1. WTiS2Se2 (P-3m1), pressurized to 6 GPa: GFN1-xTB (tight binding) average volume per atom 15.7 Å³ per atom